DFT results

DFT-PBEsol run on BaPbHfSnO6 (P4mm), 1 + 1 superlattice finished: E_form = -2.50 eV/atom
TPSS run on SnGeTe2 (Cm, monoclinic) (remark: doubtful: it includes the strain energy of another functional's geometry) finished: E_form = -0.21 eV/atom
DFT-PBE run on MnFe2Co (P-6m2, hexagonal) (remark: doubtful) finished: E_form = 0.05 eV/atom
DFT-PBE run on Ti4CoNiCu2 (P4mm, tetragonal), 1 + 1 superlattice finished: E_form = -0.17 eV/atom
DFT-PBEsol run on ZnSnSbAs (P-4, tetragonal), 2 + 2 superlattice finished: E_form = -0.06 eV/atom
DFT-PBEsol run on V2CAs MAX phase finished: E_form = -0.63 eV/atom
DFT-PBE run on ZrTiSi2 (Pmn2_1, orthorhombic) finished: E_form = -0.84 eV/atom
DFT-PBEsol run on Al2AsP (R3m, rhombohedral), 2 + 2 superlattice finished: E_form = -0.50 eV/atom
SevenNet-l3i5 (machine-learned potential) run on MgCdZn2O4 (P-4m2, tetragonal), 2 + 2 superlattice finished: E_form = -1.61 eV/atom
PET-OMAD-S (machine-learned potential) run on TiNbCuRuAl4 (P-4m2, tetragonal), 2 + 2 superlattice finished: E_form = -0.31 eV/atom
PBE+D3(BJ) run on YInCl2, ultrathin sheet finished: E_form = -1.16 eV/atom
DFT-r2SCAN run on K2SnGeSb2 (P3m1, trigonal), 2 + 2 superlattice finished: E_form = -0.37 eV/atom